We ran r²SCAN on a (111) slab of cubic ZrAl3 and found that its E_ads(F) from r2SCAN is -1.293 eV.
We ran r²SCAN on a (001) slab of tetragonal Hf2TiN3 [I4/mmm] and found that its E_ads(F) from r2SCAN is -2.389 eV.
We ran r²SCAN on a (31-1) slab of monoclinic Ta2CoSi2 [C2/m] and found that its E_ads(F) from r2SCAN is -1.937 eV.
When the (130) surface of Ti3SiO [Cmcm] is calculated with r²SCAN, the E_ads(F) from r2SCAN is -2.86 eV.